{"formula": "glassy Ru₇₀Ta₃₀", "case": "without spin", "xc": "r2SCAN meta-GGA", "remark": "a learned potential made the glass", "mean Bader charge of Ru [e]": -0.55, "mean Bader charge of Ta [e]": 1.28}